According to HSE06 on r²SCAN geometries, AlSb (F-43m) with a substitutional beryllium concentration of 1.1×10²¹ cm⁻³ (6.25% of the aluminum sublattice) (periodic array of neutral dopants, at the undoped r2SCAN+rVV10 lattice, no spin-orbit coupling) (remark: not checked against measurements) has a Fermi level below the valence band edge (undoped host with as many holes in rigid bands) of 0.277 eV and a density of states at the Fermi level (undoped host with as many holes in rigid bands) of 6.1e+21 per eV per cm³.
At the r2SCAN meta-GGA level, AlSb (F-43m) with a substitutional magnesium concentration of 1.1×10²¹ cm⁻³ (6.25% of the aluminum sublattice) (periodic array of neutral dopants, at the undoped r2SCAN+rVV10 lattice, no spin-orbit coupling) (remark: not checked against measurements) shows a Fermi level below the valence band edge (undoped host with as many holes in jellium) of 0.271 eV.
At the HSE06 on r²SCAN geometries level, AlAs (F-43m) with a substitutional beryllium concentration of 1.4×10²¹ cm⁻³ (6.25% of the aluminum sublattice) (periodic array of neutral dopants, at the undoped r2SCAN lattice, no spin-orbit coupling) (remark: not checked against measurements) shows a Fermi level below the valence band edge (undoped host with as many holes in rigid bands) of 0.238 eV and a density of states at the Fermi level (undoped host with as many holes in rigid bands) of 8.6e+21 per eV per cm³.
According to HSE06 on r²SCAN geometries, the F-43m InP host with mercury incorporated at 3.12% of the indium lattice positions (6.1×10²⁰ cm⁻³) (periodic array of neutral dopants, at the undoped r2SCAN+rVV10 lattice, no spin-orbit coupling) (remark: not checked against measurements) has a Fermi level below the valence band edge of 0.173 eV and a Fermi level below the conduction band edge of 1.468 eV.